Simulation summary

Si(nPr)(OMe)3 adsorbed on TiN(111), with a full layer of O in the places of the next N, coverage 0.68 per nm², intact by vdW-DF2 (remark: an idealized termination; a bond of the surface opens) -> closest bonding distance of adsorbate O to surface Ti 2.23 Å
iPrOH adsorbed on bare C54-TiSi2(001), coverage 0.64 per nm², intact by rev-vdW-DF2 (remark: the thin slab distorts; the surface is metastable, as it has a lower form) -> closest bonding distance of adsorbate O to surface Ti 2.12 Å
H2O2/Ti(0001), clean surface, coverage 0.84 per nm², reacted: split into 2 × OH (on Ti), 1 O-O bond opened by vdW-DF2 -> closest bonding distance of adsorbate O to surface Ti 2.13 Å
H2O/chlorinated rutile-TiO2(110) (Cl_t 2.6 nm⁻², Cl_br 2.6 nm⁻²), coverage 0.87 per nm², intact by r²SCAN+rVV10 -> closest bonding distance of adsorbate O to surface Ti 2.15 Å, shortest H···O hydrogen-bond distance in O-H···O, adsorbate as donor 2.14 Å, maximum change in O–H bond length upon adsorption 0.022 Å